Formula; System; Method; Remark; net growth per cycle (GPC) of Ir at 100 °C [atoms/nm²]; net growth per cycle (GPC) of Ir at 200 °C [atoms/nm²]; net growth per cycle (GPC) of Ir at 300 °C [atoms/nm²]; net growth per cycle (GPC) of Ir at 400 °C [atoms/nm²]
CpIr(CO)2/purge/CH3OH/purge sequence for thermal Ir ALD on Ir(111); doses: 10 Pa for 2 s then 100 Pa for 10 s, with 5 s purges; a mean-field microkinetic model on r²SCAN+rVV10//rev-vdW-DF2 (worse than guessing on published processes); "this model missed its lab check; the precursor already loosens a ligand as it lands; the model has no sink for the precursor's carbon, so any that stays limits growth; no growth of Ir, with solid C favoured; that may be false, as this functional puts deposition too far uphill"; 0.00; 0.00; 0.00; 0.00